formula	symmetry	case	functional	remark	result
cubic N1 Ta1 Ti3	Pm-3m, cubic	N-site C, site fraction 1/8	r2SCAN+SOC	-	density of states within about 0.4 eV of the Fermi level 0.619 states/eV per atom
cubic Al1 Fe3	Fm-3m, cubic	Fe-site Ru (next to 8 Fe), site fraction 1/24	r²SCAN	-	substitution energy 0.21 eV
monoclinic Cd1 Se2 Te2 Zn3(010) surface	Cm, monoclinic	10.5-Å-thick slab	HSE	-	electron affinity 3.57 eV
tetragonal Ti1 V1	P4/nmm, tetragonal	Ti-site Nb, site fraction 1/16	HSE	-	density of states within about 0.4 eV of the Fermi level 0.923 states/eV per atom
monoclinic In3 La2 Te6 Y1	C2/m, monoclinic	-	GGA-PBEsol	-	lowest optical phonon at the zone centre (negative if imaginary) 40.80 cm⁻¹
monoclinic Ga1 In1 Lu2 O6	C2/m, monoclinic	-	HSE	-	density 9.231 g/cm³; mean distance to the nearest neighbour 2.087 Å; lattice constant a 10.05 Å; lattice constant b 3.114 Å; lattice constant c 7.249 Å; β of the conventional cell 91.59 °
LaAu10Ag2	P-1	Cd substituting for Au (site 5 of 6), 1 in 20	HSE	-	substitution energy -0.38 eV
tetragonal Mn5 Si1(110) surface	P4/mmm, tetragonal	5.8-Å-thick slab	GGA-PBEsol	doubtful	net moment 0.74 μB/atom